Calculated properties

r2SCAN+rVV10 run on amorphous SiO2 slab bearing 4.1 OH per square nanometer of surface, band of the bend of OH bonded to Si (one mode per cell) at the reacting site before the step O-H* + (O)2MoCl3* → (O)3MoCl2* + HCl (earlier: MoCl5 binds at O-H and loses Cl as HCl, then the grafted group loses Cl as HCl to another O-H), slab model with a cell area of 1.5 nm² (remark: not checked against measurements; one small patch, and a learned potential made the glass; noisy force constants) finished: IR intensity per cell with the field normal to the surface = 34 km/mol
PBEsol run on silicon (100)-(2×1) surface with one NH2 group and one hydrogen atom per dimer and the groups lined up on one side of the row, band of the Hf-N stretch of NH bonded to Hf and Si (one mode per cell) at the reacting site after the step N-H* + Hf(NEtMe)4 → N-Hf(NEtMe)3* + HNEtMe, slab model with a cell area of 1.2 nm² (remark: not checked against measurements; the product may have lower forms; rough, from few k-points) finished: sum of the two in-plane components of the infrared intensity per cell = 74 km/mol